{"formula": "AsLa2Sn", "sg": "R-3m, #166", "xc": "r²SCAN+rVV10", "modulus of elasticity in shear [GPa]": 25, "Young's modulus of elasticity [GPa]": 67}
{"formula": "BaLiSb", "sg": "P4/nmm, #129", "xc": "DFT-r2SCAN", "modulus of elasticity in shear [GPa]": 21, "Young's modulus of elasticity [GPa]": 52}
{"formula": "Al2Te6Zn3", "sg": "C2, #5", "xc": "DFT-r2SCAN", "modulus of elasticity in shear [GPa]": 22, "Young's modulus of elasticity [GPa]": 56}
{"formula": "Ba4FePaO8", "sg": "Cmmm", "xc": "DFT-r2SCAN", "modulus of elasticity in shear [GPa]": 43, "Young's modulus of elasticity [GPa]": 113}
{"formula": "Bi3InTe6", "sg": "R3m, #160", "xc": "r²SCAN+rVV10", "modulus of elasticity in shear [GPa]": 10, "Young's modulus of elasticity [GPa]": 27}
{"formula": "Cr7O32Sr8W", "sg": "P1, #1", "xc": "DFT-r2SCAN", "modulus of elasticity in shear [GPa]": 28, "Young's modulus of elasticity [GPa]": 73}
{"formula": "Cu3GeO4", "sg": "Pmn21, #31", "xc": "DFT-r2SCAN", "modulus of elasticity in shear [GPa]": 26, "Young's modulus of elasticity [GPa]": 71}
{"formula": "Pb2Bi2Te5", "sg": "P-3m1", "xc": "r²SCAN+rVV10", "modulus of elasticity in shear [GPa]": 21, "Young's modulus of elasticity [GPa]": 53}
{"formula": "BeRu2W", "sg": "Fm-3m, #225", "xc": "DFT-r2SCAN", "modulus of elasticity in shear [GPa]": 135, "Young's modulus of elasticity [GPa]": 350}
{"formula": "LiZr2N3", "sg": "Cmcm", "xc": "DFT-r2SCAN", "modulus of elasticity in shear [GPa]": 56, "Young's modulus of elasticity [GPa]": 146}
{"formula": "H2ILiSe", "sg": "Pmma, #51", "xc": "r²SCAN+D4", "modulus of elasticity in shear [GPa]": 5, "Young's modulus of elasticity [GPa]": 14}
{"formula": "AgLi2Sn", "sg": "F-43m, #216", "xc": "DFT-r2SCAN", "modulus of elasticity in shear [GPa]": 27, "Young's modulus of elasticity [GPa]": 69}
{"formula": "I2La2Pd", "sg": "R-3m, #166", "xc": "r²SCAN+rVV10", "modulus of elasticity in shear [GPa]": 10, "Young's modulus of elasticity [GPa]": 27}
{"formula": "CTeZr2", "sg": "P63/mmc, #194", "xc": "DFT (LDA)", "modulus of elasticity in shear [GPa]": 104, "Young's modulus of elasticity [GPa]": 256}
{"formula": "Ba2MgP2", "sg": "Cmc21, #36", "xc": "r²SCAN+rVV10", "modulus of elasticity in shear [GPa]": 25, "Young's modulus of elasticity [GPa]": 63}
{"formula": "CuPtTe4", "sg": "P2/m, #10", "xc": "DFT-r2SCAN", "modulus of elasticity in shear [GPa]": 26, "Young's modulus of elasticity [GPa]": 63}
{"formula": "As2GePbPd4", "sg": "Imm2, #44", "xc": "r²SCAN+rVV10", "modulus of elasticity in shear [GPa]": 32, "Young's modulus of elasticity [GPa]": 88}
{"formula": "As2MoO7", "sg": "P21/c, #14", "xc": "DFT-r2SCAN", "modulus of elasticity in shear [GPa]": 15, "Young's modulus of elasticity [GPa]": 36}
{"formula": "KPb4Se5", "sg": "C2/m, #12", "xc": "r²SCAN+rVV10", "modulus of elasticity in shear [GPa]": 18, "Young's modulus of elasticity [GPa]": 47}
{"formula": "FeO4Sb", "sg": "I41md, #109", "xc": "r²SCAN+U", "modulus of elasticity in shear [GPa]": 103, "Young's modulus of elasticity [GPa]": 265}
{"formula": "C2Nb2V", "sg": "R-3m, #166", "xc": "DFT-r2SCAN", "modulus of elasticity in shear [GPa]": 143, "Young's modulus of elasticity [GPa]": 360}
{"formula": "CsSbSe2", "sg": "P21/c, #14", "xc": "r²SCAN+rVV10", "modulus of elasticity in shear [GPa]": 9, "Young's modulus of elasticity [GPa]": 23}
{"formula": "BiCe4Ge2", "sg": "I-42d, #122", "xc": "r²SCAN+rVV10", "modulus of elasticity in shear [GPa]": 30, "Young's modulus of elasticity [GPa]": 76}
{"formula": "LaAg4Zn2", "sg": "I4/mmm", "xc": "DFT-r2SCAN", "modulus of elasticity in shear [GPa]": 25, "Young's modulus of elasticity [GPa]": 67}